Simulation summary

We ran r2SCAN+rVV10 on a bilayer of BiTeI (Te-Bi-I from the bottom) sliding from AbC AbC to AbC BcA stacking (sites lettered from the bottom, anions in capitals) (remark: not checked against measurements) and found that its magnitude of the electrostatic potential drop across a lone BiTeI layer on this lattice is 0.380 V, its change in the electrostatic potential jump, upper minus lower vacuum is 19.9 mV, its out-of-plane 2D switchable polarisation (magnitude of ΔPz/2) is 0.088 pC/m, its interlayer binding energy for AbC AbC stacking is 13.80 meV/Å^2, its sliding barrier relative to AbC AbC stacking is 22.38 meV per unit cell and its Eb per area for sliding from AbC AbC stacking order is 1.364 meV/Å^2.